Calculated properties

Compound; System; Theory; Remark; Result
interstitial O in amorphous InGaZnO4 (cooled at 270 K/ps); at a site where it rests at charge 0 as a peroxide ion, with O bonded to Ga at 1.98 Å, Ga at 2.12 Å, and O bonded to In at 2.09 Å, In at 2.22 Å; HISS; "a learned potential made the glass; not checked against measurements, and a related check on crystals missed; a single hole may be bound too weakly; one site in one model; a lower form of another sort isn't counted"; effective correlation energy U -1.18 eV
H_i near the SiO₂/4H-SiC interface, polar (0001) and (000-1) faces; 0.6 Å into the amorphous SiO2 from interface 1, the Si face, (0001), of 4H-SiC against SiO2, bonded to 1 Si at charge +1, bonded to 1 Si at charge -1; HSE06; "one site in one model; this method missed its lab check"; effective correlation energy U (charge 0) 0.87 eV